First-principles data

Within r2SCAN meta-GGA, Sr3CoON2 (P4/mmm) is found to have a rms displacement along one axis at 0 K (Sr) of 0.040 Å, a rms displacement along one axis at 0 K (Co) of 0.044 Å, a rms displacement along one axis at 0 K (O) of 0.065 Å and a rms displacement along one axis at 0 K (N) of 0.061 Å. YAgGe (F-43m, #216) was studied in r2SCAN meta-GGA, where its rms displacement along one axis at 0 K (Y) equals 0.042 Å, its rms displacement along one axis at 0 K (Ag) equals 0.042 Å and its rms displacement along one axis at 0 K (Ge) equals 0.042 Å. La2Zr2O7 (Fd-3m) was studied in r2SCAN meta-GGA, where its rms displacement along one axis at 0 K (La) equals 0.035 Å, its rms displacement along one axis at 0 K (Zr) equals 0.033 Å and its rms displacement along one axis at 0 K (O) equals 0.058 Å. BaAl2P2 (P2_1/c, #14) was studied in r2SCAN meta-GGA, where its rms displacement along one axis at 0 K (Ba) equals 0.042 Å, its rms displacement along one axis at 0 K (Al) equals 0.053 Å and its rms displacement along one axis at 0 K (P) equals 0.052 Å. Within r2SCAN+U, La3MoO6 (R-3, #148) is found to have a rms displacement along one axis at 0 K (La) of 0.033 Å, a rms displacement along one axis at 0 K (Mo) of 0.033 Å and a rms displacement along one axis at 0 K (O) of 0.059 Å. Within r2SCAN+rVV10, ordered CaTe0.8Se0.2 (Immm, #71) is found to have a rms displacement along one axis at 0 K (Ca) of 0.054 Å, a rms displacement along one axis at 0 K (Te) of 0.040 Å and a rms displacement along one axis at 0 K (Se) of 0.046 Å. BaPr2ZnS5 (I4/mcm, #140) was studied in r2SCAN meta-GGA, where its rms displacement along one axis at 0 K (Ba) equals 0.043 Å, its rms displacement along one axis at 0 K (Pr) equals 0.036 Å, its rms displacement along one axis at 0 K (Zn) equals 0.045 Å and its rms displacement along one axis at 0 K (S) equals 0.056 Å. SrCaAuAs (F-43m, #216) was studied in r2SCAN+rVV10, where its rms displacement along one axis at 0 K (Sr) equals 0.044 Å, its rms displacement along one axis at 0 K (Ca) equals 0.056 Å, its rms displacement along one axis at 0 K (Au) equals 0.044 Å and its rms displacement along one axis at 0 K (As) equals 0.047 Å. Within r2SCAN+U, Ca2Mn3O8 (C2/m, #12) is found to have a rms displacement along one axis at 0 K (Ca) of 0.045 Å, a rms displacement along one axis at 0 K (Mn) of 0.035 Å and a rms displacement along one axis at 0 K (O) of 0.052 Å. L12 TiIr3 (Pm-3m, #221) was studied in r2SCAN meta-GGA, where its rms displacement along one axis at 0 K (Ti) equals 0.040 Å and its rms displacement along one axis at 0 K (Ir) equals 0.026 Å. Within r2SCAN meta-GGA, YNi2B2C (I4/mmm) is found to have a rms displacement along one axis at 0 K (Y) of 0.036 Å, a rms displacement along one axis at 0 K (Ni) of 0.039 Å, a rms displacement along one axis at 0 K (B) of 0.060 Å and a rms displacement along one axis at 0 K (C) of 0.055 Å. EuBi2S4 (Pnma, #62) was studied in r2SCAN meta-GGA, where its rms displacement along one axis at 0 K (Eu) equals 0.041 Å, its rms displacement along one axis at 0 K (Bi) equals 0.038 Å and its rms displacement along one axis at 0 K (S) equals 0.056 Å. Within r2SCAN meta-GGA, Zr2Pt2AlSb (I-42d, #122) is found to have a rms displacement along one axis at 0 K (Zr) of 0.033 Å, a rms displacement along one axis at 0 K (Pt) of 0.029 Å, a rms displacement along one axis at 0 K (Al) of 0.050 Å and a rms displacement along one axis at 0 K (Sb) of 0.033 Å. manganese orthotitanate (P4_322, #95) was studied in r2SCAN+U, where its rms displacement along one axis at 0 K (Mn) equals 0.044 Å, its rms displacement along one axis at 0 K (Ti) equals 0.041 Å and its rms displacement along one axis at 0 K (O) equals 0.055 Å. Within r2SCAN+U, Mg30MnFeO32 (Pmmm, #47) is found to have a rms displacement along one axis at 0 K (Mg) of 0.047 Å, a rms displacement along one axis at 0 K (Mn) of 0.039 Å, a rms displacement along one axis at 0 K (Fe) of 0.038 Å and a rms displacement along one axis at 0 K (O) of 0.051 Å. PbC4NH5S2 (P-1, #2) was studied in r2SCAN+rVV10, where its rms displacement along one axis at 0 K (N) equals 0.077 Å, its rms displacement along one axis at 0 K (H) equals 0.141 Å, its rms displacement along one axis at 0 K (Pb) equals 0.041 Å, its rms displacement along one axis at 0 K (C) equals 0.063 Å and its rms displacement along one axis at 0 K (S) equals 0.057 Å. CaMgGe2O6 (C2/c) was studied in r2SCAN meta-GGA, where its rms displacement along one axis at 0 K (Ca) equals 0.047 Å, its rms displacement along one axis at 0 K (Mg) equals 0.056 Å, its rms displacement along one axis at 0 K (Ge) equals 0.035 Å and its rms displacement along one axis at 0 K (O) equals 0.056 Å. Within r2SCAN+rVV10, magnesium gallium selenide (R-3m, #166) is found to have a rms displacement along one axis at 0 K (Mg) of 0.062 Å, a rms displacement along one axis at 0 K (Ga) of 0.045 Å and a rms displacement along one axis at 0 K (Se) of 0.045 Å. Ba6Te5Se (C2/m, #12) was studied in r2SCAN+rVV10, where its rms displacement along one axis at 0 K (Ba) equals 0.042 Å, its rms displacement along one axis at 0 K (Te) equals 0.042 Å and its rms displacement along one axis at 0 K (Se) equals 0.049 Å. Within r2SCAN meta-GGA, Na2CuSbS3 (P2_1/c, #14) is found to have a rms displacement along one axis at 0 K (Na) of 0.079 Å, a rms displacement along one axis at 0 K (Cu) of 0.056 Å, a rms displacement along one axis at 0 K (Sb) of 0.041 Å and a rms displacement along one axis at 0 K (S) of 0.058 Å. orthorhombic silicon phosphide was studied in r2SCAN+rVV10, where its rms displacement along one axis at 0 K (Si) equals 0.050 Å and its rms displacement along one axis at 0 K (P) equals 0.051 Å. Pr2ZrS5 (Pnma, #62) was studied in r2SCAN meta-GGA, where its rms displacement along one axis at 0 K (Pr) equals 0.035 Å, its rms displacement along one axis at 0 K (Zr) equals 0.037 Å and its rms displacement along one axis at 0 K (S) equals 0.050 Å. Within r2SCAN+U+rVV10, Mn5SnO12 (C2/m, #12) is found to have a rms displacement along one axis at 0 K (Mn) of 0.036 Å, a rms displacement along one axis at 0 K (Sn) of 0.037 Å and a rms displacement along one axis at 0 K (O) of 0.051 Å. Within r2SCAN meta-GGA, Cu2GeO3 (Cc) is found to have a rms displacement along one axis at 0 K (Cu) of 0.055 Å, a rms displacement along one axis at 0 K (Ge) of 0.040 Å and a rms displacement along one axis at 0 K (O) of 0.061 Å. Ba3Fe2WO9 (P6_3mc, #186) was studied in r2SCAN+U, where its rms displacement along one axis at 0 K (Ba) equals 0.036 Å, its rms displacement along one axis at 0 K (Fe) equals 0.039 Å, its rms displacement along one axis at 0 K (W) equals 0.027 Å and its rms displacement along one axis at 0 K (O) equals 0.059 Å. Cu5Ge (Cmmm, #65) was studied in r2SCAN meta-GGA, where its rms displacement along one axis at 0 K (Cu) equals 0.044 Å and its rms displacement along one axis at 0 K (Ge) equals 0.042 Å. Within r2SCAN+U, Cr-jarosite KCr3(SO4)2(OH)6 is found to have a rms displacement along one axis at 0 K (K) of 0.059 Å, a rms displacement along one axis at 0 K (Cr) of 0.038 Å, a rms displacement along one axis at 0 K (H) of 0.135 Å, a rms displacement along one axis at 0 K (S) of 0.041 Å and a rms displacement along one axis at 0 K (O) of 0.059 Å. Within r2SCAN+rVV10, Tl2Au2P2Se6 (C2/m, #12) is found to have a rms displacement along one axis at 0 K (Tl) of 0.052 Å, a rms displacement along one axis at 0 K (Au) of 0.043 Å, a rms displacement along one axis at 0 K (P) of 0.048 Å and a rms displacement along one axis at 0 K (Se) of 0.052 Å. Within r2SCAN meta-GGA, Ba3Rh2MoO9 (P6_3/mmc, #194) is found to have a rms displacement along one axis at 0 K (Ba) of 0.037 Å, a rms displacement along one axis at 0 K (Rh) of 0.030 Å, a rms displacement along one axis at 0 K (Mo) of 0.030 Å and a rms displacement along one axis at 0 K (O) of 0.057 Å. Within r2SCAN meta-GGA, rhodium triantimonide (Im-3, #204) is found to have a rms displacement along one axis at 0 K (Rh) of 0.032 Å and a rms displacement along one axis at 0 K (Sb) of 0.034 Å. Within r2SCAN meta-GGA, Hf2Hg (I4/mmm) is found to have a rms displacement along one axis at 0 K (Hf) of 0.032 Å and a rms displacement along one axis at 0 K (Hg) of 0.037 Å. lithium orthotantalate (P2/c, #13) was studied in r2SCAN meta-GGA, where its rms displacement along one axis at 0 K (Li) equals 0.089 Å, its rms displacement along one axis at 0 K (Ta) equals 0.028 Å and its rms displacement along one axis at 0 K (O) equals 0.054 Å.